Within optB88-vdW//rev-vdW-DF2, the elementary step CH3CH(CH3)OH(ad) → CH3C(CH3)OH(ad) + H(ad) on acac-modified Mo(110) (ligand density 2.3 nm⁻²) (1.75 nm² cell, acac: acetylacetonate) (remark: the same calculation in rev-vdW-DF2 missed its lab check on clean surfaces' barriers; the layer has a lower arrangement that the search missed; the barrier may be too high, as the path starts above the reactants' lowest state; the clean surface's cell may differ in width) is found to have a change in apparent activation energy relative to the clean surface, both measured from the gas phase of 0.93 eV. Within rev-vdW-DF2, the elementary step CH3CH2OH(ad) → CH3CH2O(ad) + H(ad) on acac-modified Ru(0001) (ligand density 2.5 nm⁻²) (1.59 nm² cell, acac: acetylacetonate) (remark: this method missed its lab check on clean surfaces' barriers; the barrier may be too high, as the path starts above the reactants' lowest state; the clean surface's cell may differ in width) is found to have a change in apparent activation energy relative to the clean surface, both measured from the gas phase of 0.17 eV.